First-principles data

single oxygen vacancy with 2 extra H near the amorphous SiO2/amorphous InGaZnO4 heterointerface (model 2), distance from interface 2 into the amorphous SiO2: 5.7 Å; DFT-HSE06 (remark: one site in one model; the passivant doesn't stay bonded at the defect; binding against interstitial H probably comes from the glass's unlike sites, not an attraction; includes a wider rearrangement of the stack; an unsure charge correction; not checked against measurements); binding energy (positive if bound) relative to 2 separate atoms of interstitial H 5.0 Å into the amorphous SiO2 (Fermi level at mid-gap of amorphous InGaZnO4): 1.21 eV